monoclinic Li₂CuSbS₄ (space group Pc, monoclinic), (001)-plane biaxial strain: +1% by Hartree-Fock => theoretical energy band gap 8.95 eV
orthorhombic Ba₇Y₃O₂ (space group Cmmm, orthorhombic), fixed Ba₇In₃O₂ cell by HSE06 => theoretical energy band gap 0.00 eV
monoclinic BaAuAg (space group C2/m, monoclinic), uniaxial strain ∥ [100]: -0.75% by PBEsol => theoretical energy band gap 0.00 eV
rhombohedral CdTl₄P₄Se (space group R3m, rhombohedral) by HSE06 => theoretical energy band gap 0.00 eV
rhombohedral SrCd₂Au₂Al₂ (space group R-3m, rhombohedral) by r2SCAN => theoretical energy band gap 0.00 eV
B2 CoGa, uniaxial strain ∥ [001]: +3.6% by r2SCAN => theoretical energy band gap 0.00 eV
Y4Co4InGa (space group C2), no spin by HISS => theoretical energy band gap 0.00 eV
orthorhombic LiCa₅Hg₅Sn (space group Imm2, orthorhombic), fixed LiCa₅Zn₅Sn cell by HSE06 => theoretical energy band gap 0.00 eV
monoclinic Sn₂Pt₃SSe₉ (space group Cm, monoclinic) by r2SCAN+D3(BJ) => theoretical energy band gap 0.58 eV
monoclinic KNaPuCl₆ (space group Cm, monoclinic) by HSE06 => theoretical energy band gap 3.20 eV
Pt3Cu5 (space group P4mm) by HSE06 => theoretical energy band gap 0.00 eV
Ir5CuAl4 (space group P4/mmm), -1.5% biaxial strain in the (001) plane by optB88-vdW => theoretical energy band gap 0.00 eV
SrSnSb2O8 (space group C2/m) by HSE06 => theoretical energy band gap 3.33 eV
Ge₂SeTe, freestanding sheet by N12-SX (remark: doubtful: it relaxed to a cell whose proportions differ from the given one's by over 8%) => theoretical energy band gap 1.28 eV
orthorhombic CdH₂F₄ (space group Fddd, orthorhombic) by DD-RSH-CAM => theoretical energy band gap 10.95 eV
cubic BaTiO₃ by HSE06 => theoretical energy band gap 3.21 eV [experiment: band gap = 3.41 eV (thermal gap from high-temperature equilibrium conductivity (above 600 C), conductivity minimum vs PO2)]
rhombohedral PbSi₇C₃Ge₅ (space group R3m, rhombohedral), pressure: 12 GPa by HSE12 => theoretical energy band gap 0.00 eV
trigonal Nb₂WSi₃C₆ (space group P3m1, trigonal), +2% [1-100] uniaxial strain, lateral dimensions fixed by HSE06 => theoretical energy band gap 0.00 eV
tetragonal Ta₃Pb (space group I-42m, tetragonal), (110)-plane biaxial strain: -4.5% by HISS => theoretical energy band gap 0.00 eV [experiment: unstrained Ta3Pb (Pm-3n): band gap = 0 eV (a metal, no gap)]
NiIn₂O₄ spinel, spin-unpolarized by PBEsol => theoretical energy band gap 0.00 eV
Te2PtS6 (space group C2/m), -0.75% uniaxial strain along [010] by rev-vdW-DF2 => theoretical energy band gap 0.45 eV
rhombohedral Fe₄NiGa₂ (space group R-3m, rhombohedral), (0001)-plane biaxial strain: +1.5% by optB88-vdW => theoretical energy band gap 0.00 eV
tetragonal KGaGeO₄ (space group I-4, tetragonal) by HSE06 => theoretical energy band gap 3.90 eV
orthorhombic Ag₂HgPbS₂Te₂ (space group Aem2, orthorhombic) by mBJ => theoretical energy band gap 0.00 eV